First-principles data

a-InGaZnO$_{4}$, O atom (bonded to 1 In, 1 Ga and 1 Zn; 3.07 Å from the defect) at an O vacancy (charge +2; the missing O was bonded to 3 In and 1 Zn; nearest metals In at 2.2 Å, In at 2.4 Å, Zn at 2.5 Å, In at 2.5 Å and Zn at 3.1 Å); r2SCAN meta-GGA (remark: such values missed their lab check; a learned potential made the glass); quadrupole coupling C_Q of ¹⁷O: -5.59 MHz; field-gradient asymmetry η: 0.72